First-principles data

Within DFT (PBEsol), Al<sub>2</sub>NbB<sub>6</sub> (space group P6/mmm) is found to have a heat of formation of -0.3 eV per atom. Within DFT (r2SCAN), BaC<sub>4</sub>O<sub>4</sub> (space group I4<sub>1</sub>/a) is found to have a heat of formation of -1.2 eV per atom. Within DFT (r2SCAN), InAgTm<sub>2</sub> (space group P4/mmm) is found to have a heat of formation of -0.5 eV per atom. RaVS3 (space group P63/mmc) was studied in DFT (r2SCAN), where its heat of formation equals -1.6 eV per atom.